At the GGA-PBEsol level, F at the Σ5 (310)[001] symmetric tilt grain boundary in fcc Al (one solute atom per 1.01 nm²) (remark: only its sign in r2SCAN was checked against measurements) shows a Δ(2γ_int) per solute atom in the Rice-Wang model, solute at its most stable site on either fracture surface (negative = embrittling) of -1.41 eV.
At the r2SCAN meta-GGA level, Mn substituting for Al at the coincidence interface of Al-terminated θ-CuAl2(001) with Ti(0001) (1 solute per 1.08 nm², 3:15 surface unit cell match, twist angle 15°, Ti strain 0.1% and -3.6%) (remark: this method missed its lab check; an idealized interface, with no sites tried inside the Ti; the partner has distorted; the host has moments that may be an artifact; the interface was relaxed in a higher electronic state; the conductor would break within itself first; the fracture surfaces are metastable) shows a solute-induced change in the work of separation per solute atom in the Rice-Wang model, solute on the CuAl<sub>2</sub> side after fracture (negative = embrittling) of 0.17 eV and a change in work of separation per unit area, solute on the CuAl<sub>2</sub> fracture surface of 0.03 J m⁻².
At the GGA-PBEsol level, Ni-site Al at the (111) twin boundary in NiSi (MnP structure type) (areal solute density 1/1.14 nm⁻²) (remark: not checked against measurements; the cut leaves faces that lie above the crystal's plain ones) shows a Δ(2γ_int) per solute atom in the Rice-Wang model, solute at its most stable site on either fracture surface (negative = embrittling) of -1.01 eV.
At the r2SCAN meta-GGA level, substitutional Ta on the Si sublattice at the (211) twin boundary in C11b MoSi<sub>2</sub> (areal solute density 1/0.85 nm⁻²) (remark: not checked against measurements) shows a solute-induced change in the work of separation per solute atom in the Rice-Wang model, solute staying where cleavage leaves it (negative = embrittling) of 1.41 eV, an areal change in separation energy caused by the solute, with no solute rearrangement to other sites on the fracture surface of 0.26 J m⁻² and a ΔE<sub>seg</sub>,surf vs substitutional site in bulk MoSi<sub>2</sub>, as-cleaved solute position, negative if bound of -1.32 eV.
According to r2SCAN meta-GGA, Zr substituting for Rh at the Σ3 (112)[1-10] symmetric tilt grain boundary in CsCl-type RhAl (one solute atom per 0.87 nm²) (remark: not checked against measurements) has a Δ(2γ_int) per solute atom in the Rice-Wang model, solute at its most stable site on either fracture surface (negative = embrittling) of -1.65 eV, a Δ(2γ_int), solute at its most stable site on either fracture surface of -0.30 J m⁻² and a surface segregation energy from a substitutional site in bulk RhAl, solute at its most stable site on either fracture surface (negative if bound) of -3.04 eV.
At the GGA-PBEsol level, Ge at the (11-21)[1-100] symmetric tilt grain boundary in hcp Ru (one solute atom per 0.84 nm²) (remark: only its sign in r2SCAN was checked against measurements) shows a Δ(2γ_int) per solute atom in the Rice-Wang model, solute at its most stable site on either fracture surface (negative = embrittling) of -1.87 eV.
According to GGA-PBEsol, Rh solute at the Σ17 (530)[001] symmetrical tilt GB in bcc Mo (areal solute density 1/0.87 nm⁻²) (remark: only its sign in r2SCAN was checked against measurements) has a Δ(2γ_int) per solute atom in the Rice-Wang model, solute at its most stable site on either fracture surface (negative = embrittling) of -0.15 eV.
According to GGA-PBEsol, F at the coincidence interface of Ru(0001) with Ti(0001) (one solute atom per 1.01 nm², matched at 16:13 surface cells, rotated by 13.9°, Ti strained by 2.2% and 2.2%) (remark: the same calculation in r2SCAN missed its lab check; an idealized interface, with no sites tried inside the Ti; a lower structure may exist; a lower, rearranged form isn't counted; the conductor would break within itself first) has a solute-induced change in the work of separation per solute atom in the Rice-Wang model, solute on the Ti side after fracture (negative = embrittling) of -2.20 eV.
At the GGA-PBEsol level, Mo-segregated W(001)/TiN(001) coincidence interface (interfacial solute density of one atom per 0.80 nm², 8:9 surface cells in coincidence at 45°, TiN side strained by -0.2% and -0.2%) (remark: the same calculation in r2SCAN missed its lab check; an idealized interface, with no sites tried inside the TiN) shows a solute-induced change in the work of separation per solute atom in the Rice-Wang model, solute on the W side after fracture (negative = embrittling) of -0.30 eV.
At the RPBE level, Zn solute at the Σ7(321)[-111] STGB of fcc Ir (areal solute density 1/0.83 nm⁻²) (remark: only its sign in r2SCAN was checked against measurements) shows a solute-induced change in the work of separation per solute atom in the Rice-Wang model, solute staying where cleavage leaves it (negative = embrittling) of -0.64 eV.
At the r2SCAN meta-GGA level, Zn at the coincidence boundary between Cu (111) and hexagonal wurtzite AlN (000-1) terminated by N (interfacial solute density of one atom per 0.72 nm², 13:9 surface cells in coincidence at 13.9°, AlN side strained by -2.2% and -2.2%) (remark: this method missed its lab check; an idealized interface, with no sites tried inside the AlN; the cell's two interfaces act on each other across the thin layer; the conductor would break within itself first; the fracture surfaces are metastable) shows a solute-induced change in the work of separation per solute atom in the Rice-Wang model, solute on the Cu side after fracture (negative = embrittling) of 0.19 eV and a solute-induced change in work of separation, with the solute on the Cu side after fracture of 0.04 J m⁻².
According to RPBE, Ta substituting for Al at the Σ3 (111)[1-10] symmetric tilt grain boundary in IrAl with the CsCl structure (areal solute density 1/0.62 nm⁻²) (remark: not checked against measurements; the fracture surfaces are metastable) has a Δ(2γ_int) per solute atom in the Rice-Wang model, solute at its most stable site on either fracture surface (negative = embrittling) of 0.36 eV.
At the RPBE level, antimony substituted on an Si site at the coincidence interface of tetragonal MoSi<sub>2</sub>(110) with TiN(001) (interfacial solute density of one atom per 1.06 nm², 6:12 surface cells in coincidence at 1.7°, TiN side strained by 2.7% and -3.8%) (remark: the same calculation in r2SCAN missed its lab check; an idealized interface, with no sites tried inside the TiN) shows a solute-induced change in the work of separation per solute atom in the Rice-Wang model, solute on the MoSi<sub>2</sub> side after fracture (negative = embrittling) of -1.51 eV.
At the GGA-PBEsol level, Cu in place of Si at the Σ3 (112)[1-10] symmetric tilt boundary of CaF2-structure CoSi<sub>2</sub> (areal solute density 1/1.04 nm⁻²) (remark: not checked against measurements; the fracture surfaces are metastable) shows a Δ(2γ_int) per solute atom in the Rice-Wang model, solute at its most stable site on either fracture surface (negative = embrittling) of -0.17 eV.
According to RPBE, Co substituting for Ni at the coincidence interface of NiAl(110) with Si-terminated 3C-SiC(111) (one solute atom per 1.16 nm², matched at 10:14 surface cells, rotated by 10.9°, SiC strained by 1.4% and -0.6%) (remark: the same calculation in r2SCAN missed its lab check; an idealized interface, with no sites tried inside the SiC; includes a transfer of charge that parted faces wouldn't have) has a solute-induced change in the work of separation per solute atom in the Rice-Wang model, solute on the SiC side after fracture (negative = embrittling) of 1.24 eV.
According to r2SCAN meta-GGA, Ni substituting for Cu at the coincidence interface of Al-terminated θ-CuAl2(001) with O-terminated α-quartz SiO2(0001) (one solute atom per 1.08 nm², matched at 3:5 surface cells, rotated by 15°, SiO2 strained by 3.5% and -0.4%) (remark: this method missed its lab check; an idealized interface, with no sites tried inside the SiO2; the partner has distorted; the conductor would break within itself first; the fracture surfaces are metastable; the bare oxygen-rich face may have a lower form) has a solute-induced change in the work of separation per solute atom in the Rice-Wang model, solute on the CuAl<sub>2</sub> side after fracture (negative = embrittling) of 0.16 eV and a change in work of separation per unit area, solute on the CuAl<sub>2</sub> fracture surface of 0.02 J m⁻².
According to GGA-PBEsol, interfacial Ru replacing Ni in the CSL-matched interface of bcc Ta(110) with NiAl(110) (1 solute per 0.70 nm², 2:3 surface unit cell match, twist angle 0°, Ta strain 0.1% and 0.1%) (remark: the same calculation in r2SCAN missed its lab check; an idealized interface, with no sites tried inside the Ta; the conductor would break within itself first) has a solute-induced change in the work of separation per solute atom in the Rice-Wang model, solute on the Ta side after fracture (negative = embrittling) of 1.35 eV.
At the RPBE level, Pb segregant at the coincidence interface between Cu(111) and β-Si<sub>3</sub>N<sub>4</sub>(0001) (interfacial solute density of one atom per 0.50 nm², 9:1 surface cells in coincidence at 0°, Si<sub>3</sub>N<sub>4</sub> side strained by -0.3% and -0.3%) (remark: the same calculation in r2SCAN missed its lab check; an idealized interface, with no sites tried inside the Si3N4; the conductor would break within itself first; the fracture surfaces are metastable) shows a solute-induced change in the work of separation per solute atom in the Rice-Wang model, solute on the Cu side after fracture (negative = embrittling) of -1.39 eV.
According to RPBE, Zn segregant at the O-terminated Mo(110)/SiO<sub>2</sub>(0001) coincidence interface (SiO<sub>2</sub> as α-quartz) (interfacial solute density of one atom per 1.19 nm², 17:6 surface cells in coincidence at 4.7°, SiO<sub>2</sub> side strained by -0.9% and -4.3%) (remark: the same calculation in r2SCAN missed its lab check; an idealized interface, with no sites tried inside the SiO2; the partner has distorted; the conductor would break within itself first; the fracture surfaces are metastable; the bare oxygen-rich face may have a lower form) has a solute-induced change in the work of separation per solute atom in the Rice-Wang model, solute on the Mo side after fracture (negative = embrittling) of -1.62 eV.
According to r2SCAN meta-GGA, sulfur at the coincidence-lattice interface between Ru(0001) and the Ta-terminated (0001) face of WC-type TaN (interfacial solute density of one atom per 1.01 nm², 16:13 surface cells in coincidence at 13.9°, TaN side strained by 2.2% and 2.2%) (remark: this method missed its lab check; an idealized interface, with no sites tried inside the TaN; the host has moments that may be an artifact; the conductor would break within itself first) has a solute-induced change in the work of separation per solute atom in the Rice-Wang model, solute on the TaN side after fracture (negative = embrittling) of -4.30 eV and a change in work of separation per unit area, solute on the TaN fracture surface of -0.68 J m⁻².
At the r2SCAN meta-GGA level, interstitial C at the Si-terminated CoSi<sub>2</sub>(111)/N-terminated WC-type TaN(0001) coincidence interface (interfacial solute density of one atom per 0.86 nm², 7:12 surface cells in coincidence at 10.9°, TaN side strained by -2.2% and -2.2%) (remark: this method missed its lab check; an idealized interface, with no sites tried inside the TaN; it's nearly two separate defects in one place; a lower structure may exist; the clean interface may be only metastable; a lower, rearranged form isn't counted; the conductor would break within itself first; the fracture surfaces are metastable) shows a solute-induced change in the work of separation per solute atom in the Rice-Wang model, solute on the CoSi<sub>2</sub> side after fracture (negative = embrittling) of 1.35 eV and a change in work of separation per unit area, solute on the CoSi<sub>2</sub> fracture surface of 0.25 J m⁻².
According to RPBE, Se at the coincidence interface of Cu(111) with bcc Ta(110) (1 solute per 0.78 nm², 14:10 surface unit cell match, twist angle 10.2°, Ta strain 3.1% and -2.7%) (remark: the same calculation in r2SCAN missed its lab check; an idealized interface, with no sites tried inside the Ta; the conductor would break within itself first) has a solute-induced change in the work of separation per solute atom in the Rice-Wang model, solute on the Ta side after fracture (negative = embrittling) of -3.09 eV.
According to RPBE, Zn segregant at the N-terminated Rh(111)/WC-type TaN(0001) coincidence interface (interfacial solute density of one atom per 1.00 nm², 16:13 surface cells in coincidence at 13.9°, TaN side strained by 1.5% and 1.5%) (remark: the same calculation in r2SCAN missed its lab check; an idealized interface, with no sites tried inside the TaN; the fracture surfaces are metastable) has a solute-induced change in the work of separation per solute atom in the Rice-Wang model, solute on the TaN side after fracture (negative = embrittling) of 1.02 eV.
According to GGA-PBEsol, Cl in place of Mo at the MoSi<sub>2</sub>(110) (tetragonal) / TaN(0001) (WC-type, N-terminated) coincidence interface (interfacial solute density of one atom per 0.71 nm², 4:9 surface cells in coincidence at 0.1°, TaN side strained by 2.8% and 2.5%) (remark: the same calculation in r2SCAN missed its lab check; an idealized interface, with no sites tried inside the TaN; may depend strongly on the coverage; the fracture surfaces are metastable) has a solute-induced change in the work of separation per solute atom in the Rice-Wang model, solute on the TaN side after fracture (negative = embrittling) of -5.73 eV.